According to HSE06 on r2SCAN geometries, tetragonal SnO2 (P42/mnm) with 2.08% of the O atoms replaced by I (1.1×10²¹ cm⁻³) (neutral dopant array, unrelaxed cell (undoped r2SCAN lattice), site symmetry m, SOC off) (remark: not checked against measurements; another form is close in energy, and other methods may prefer it) has a Fermi level above the conduction band edge (undoped host with as many electrons in rigid bands) of 1.317 eV and a density of states at the Fermi level (undoped host with as many electrons in rigid bands) of 1.7e+21 per eV per cm³. According to r2SCAN-D4/SMD//B3LYP-D4, the aqueous reaction of water with the SiGe model cluster Si(GeH3)(OH)F-GeH3 that breaks the Si–Ge bond (neat H₂O, associative path, 3 added explicit H₂O) (remark: this method missed its lab check) has a Gibbs energy of the reactant complex relative to the separated reactants (25 °C) of 6.6 kJ/mol, a Gibbs energy of the first transition state relative to the separated reactants (Si-O forms and 2 H transfers, 25 °C) of 46.5 kJ/mol, a Gibbs energy of the first intermediate relative to the separated reactants (adduct, 25 °C) of 50.1 kJ/mol, a Gibbs energy of the second transition state relative to the separated reactants (Si-Ge breaks, 25 °C) of 59.6 kJ/mol, a Gibbs energy of the second intermediate relative to the separated reactants (with the bond broken and a new group on the center, 25 °C) of 32.9 kJ/mol and a Gibbs energy of the third transition state relative to the separated reactants (2 H transfers, 25 °C) of 29.8 kJ/mol. According to ωB97M-V/SMD//B3LYP-D4 with 12 explicit outer waters, the complexation reaction [Mn(H2O)6]³⁺ + C4H4O6²⁻ = [Mn(C4H4O6)(H2O)4]⁺ + 2 H2O in water (ligand, in any protonation state: L-tartrate) (remark: this method missed its lab check; the method's mean absolute error on like measurements is 2.5 log units) has a log10 of the binding constant at 25 °C of 10.3 and a standard Gibbs energy of reaction at 25 °C of -58.7 kJ/mol. At the rev-vdW-DF2 level, Al/Rh-terminated RhAl(110) with F at the transition state for inward diffusion (the most weakly bound atom of an adsorbed layer of 10.6 F atoms/nm² (8 per cell), with the others left on the surface, between its most stable site on the surface and that 2.15 to 4.3 Å deep) (remark: the layer reconstructs the surface, and other reconstructions may be lower) shows a height of F above the clean surface's top atoms of -1.68 Å, a distance from F to the nearest Al of 1.77 Å, a distance from F to the nearest Rh of 2.15 Å, a distance from F to the nearest other F of the layer of 4.17 Å and a Bader charge of F of -0.86 e. According to DFT (r2SCAN), 4H-SiC:Bi (P63mc, 0.781% of Si sites, [Bi] = 3.8×10²⁰ cm⁻³) (periodic neutral impurity centers of 3m symmetry, pseudo-cubic site with a first shell of 4 C, pristine r2SCAN lattice vectors, non-SOC calculation) (remark: not checked against measurements; another form is close in energy, and other methods may prefer it) has a calculated mean energy of the majority-spin Bi s level in the gap (above the valence band edge) of 2.41 eV, a calculated bottom of the majority-spin Bi s level in the gap (above the valence band edge) of 2.16 eV, a calculated top of the majority-spin Bi s level in the gap (above the valence band edge) of 2.54 eV, a filling of the majority-spin Bi s level in the gap of 86 % and a share on Bi of the majority-spin Bi s level in the gap of 29 %. According to transition-state theory on r2SCAN+rVV10, the reaction GeH3SiH3(g) → GeH3* + SiH3* (dissociative adsorption; GeH3 goes to the Si adatom and SiH3 to the Si rest atom) at an adatom and the nearest rest atom (bare Si and bare Si) on bare Si(111)-(2×2) surface with adatoms (1.54 nm² supercell) (remark: this method missed its lab check on barriers) has a log10 of the rate constant of crossing the barrier in s⁻¹ (from the adsorbed state, 800 °C) of 9.4 and a log10 of the rate constant of crossing the barrier in s⁻¹ (from the adsorbed state, 1000 °C) of 9.7. According to ωB97M-V/C-PCM//B3LYP-D4, SiH(OH)2-SiH3 + CH3CO3H + HF in water, oxidation at the Si-Si bond (cluster model of silicon) (1 mol dm⁻³ preassociated etchant, 3 further water molecules treated explicitly, oxidation in more than one elementary step) (remark: this method missed its lab check; in ωB97M-V/SMD it lies below a neighboring minimum, so is no barrier from that side) has a Gibbs energy of the first transition state relative to the separated reactants (Si-O forms and H transfer, 25 °C) of 64.3 kJ/mol and a Gibbs energy of the second transition state relative to the separated reactants (H transfer, 25 °C) of 66.6 kJ/mol. According to binary-encounter-Bethe (BEB) theory on G0W0 levels//ωB97X-D3(BJ), gaseous MoOS2 (name: oxodisulfidomolybdenum) (remark: not checked against measurements) has an electron-impact ionization rate coefficient (Maxwellian electrons, kT = 2 eV) of 5.8e-16 m³/s, an electron-impact ionization rate coefficient (Maxwellian electrons, kT = 3 eV) of 4.4e-15 m³/s, an electron-impact ionization rate coefficient (Maxwellian electrons, kT = 5 eV) of 2.5e-14 m³/s and an electron-impact ionization rate coefficient (Maxwellian electrons, kT = 10 eV) of 1.2e-13 m³/s.